Simulation summary

harmonic free energies on rev-vdW-DF2 run on NH3* on Mo(321), 1.11 nm² surface supercell (remark: rough, and ignores reactions) finished: equilibrium coverage (200 °C, under 10 Pa of NH3) = 0.9 per nm², equilibrium coverage (300 °C, under 10 Pa of NH3) = 0.0 per nm², equilibrium coverage (400 °C, under 10 Pa of NH3) = 0.0 per nm²
HSE06 on r2SCAN geometries run on InGaZnO4 in a low-density amorphous state at 5.24 g/cm³, O atom (bonded to 1 In and 3 Zn; 3.55 Å from the defect) at an O vacancy (charge 0; the missing O was bonded to 2 In and 2 Zn; nearest metals In at 2.1 Å, In at 2.1 Å, Zn at 2.5 Å, Zn at 2.6 Å and Ga at 3.7 Å) (remark: such values missed their lab check; a learned potential made the glass; includes a lasting rearrangement of the glass; the sign means little, as η is near 1) finished: quadrupole coupling C_Q of ¹⁷O = -3.14 MHz